Compound & System & Theory & Remark & Result \\
\hline
LaF₃ surface with (0001) orientation & top La atom (originally bonded to 9 F) carrying 1 TMEDA (TMEDA = tetramethylethylenediamine), 1.33 nm² cell & r2SCAN+rVV10 & - & Bader charge of the La atom 2.38 e; total ligand charge by Bader partitioning 0.10 e; Δz(La), outward positive 0.15 Å; shortest bond distance from the La atom to the surface 2.45 Å; number of bonds anchoring the lanthanum atom to the surface that remain 9 \\
Cl on O's site in amorphous In-Ga oxide (In:Ga = 2:1) & at an O site originally bonded to Ga at 1.85 Å, In at 2.07 Å, In at 2.11 Å, Fermi level at the conduction band minimum, against ½Cl2 and ½O2 & HISS & a learned potential made the glass; not checked against measurements; one site in one model; may include the glass's own relaxation & formation energy at charge +1 2.29 eV; formation energy at charge -1 4.78 eV \\